Calculated properties

Compound, Symmetry, Method, Result
K6Tl3Cl14, P3, r2SCAN+rVV10 shifted to the HSE06 gap, refractive index at 589 nm (across c) 1.85; refractive index at 589 nm (along c) 1.86
Y8MgC4, C2/m, r²SCAN, mean Bader basin volume (Y) 20.2 Å³; mean Bader basin volume (Mg) 45.6 Å³; mean Bader basin volume (C) 22.0 Å³